First-principles data

Task: estimate the HSE06 hybrid DFT result for a (100)-oriented surface of tetragonal AuIn<sub>8</sub> (space group I4/mmm) (4.9 Å film) (remark: doubtful: it includes the strain energy of another functional's geometry).
Answer: surface formation energy 0.46 J/m²

Q: What does r2SCAN meta-GGA give for a (101)-oriented surface of tetragonal Ta<sub>5</sub>Rh<sub>4</sub>Pd (space group P4/mmm) (11.2 Å film)?
A: The density of states N(E) averaged over approximately E<sub>F</sub> ± 0.2 eV is 0.777 states/eV per atom.